When In substituting for Cu in Cu2ZnSnSe4 (space group I-42m) (1 in 10) is calculated with HSE06 hybrid DFT (remark: doubtful), the energy of substitution is 1.30 eV.